Task: estimate the r2SCAN meta-GGA result for Pd6Au5Sb in Immm.
Answer: elastic stiffness C11 207 GPa, elastic stiffness C12 143 GPa, elastic stiffness C13 110 GPa, elastic stiffness C22 182 GPa, elastic stiffness C23 157 GPa and elastic stiffness C33 205 GPa

Task: estimate the r2SCAN+rVV10 result for monoclinic BiInSeS2 in P21/m.
Answer: elastic stiffness C44 28.2 GPa, elastic stiffness C55 10.7 GPa, elastic stiffness C66 21.5 GPa, elastic stiffness C15 -7.6 GPa, elastic stiffness C25 -0.1 GPa and elastic stiffness C35 -6.6 GPa